{"compound": "CGe₂Si₃", "space_group": "I-4m2", "method": "DFT-PBEsol", "remark": "without LO-TO splitting", "highest-frequency Γ mode without LO–TO splitting [cm-1]": 570}
{"compound": "RbNaGe2H6", "space_group": "Pm", "system": "on the lattice of KNaGe2H6", "method": "DFT-PBEsol", "remark": "without LO-TO splitting", "highest-frequency Γ mode without LO–TO splitting [cm-1]": 1735}
{"compound": "AuSnSb", "space_group": "Pmn21", "method": "DFT-PBEsol", "remark": "without LO-TO splitting", "highest-frequency Γ mode without LO–TO splitting [cm-1]": 167}
{"compound": "Hf2Ti2C3", "space_group": "I4/mmm", "method": "DFT-PBEsol", "remark": "without LO-TO splitting", "highest-frequency Γ mode without LO–TO splitting [cm-1]": 756}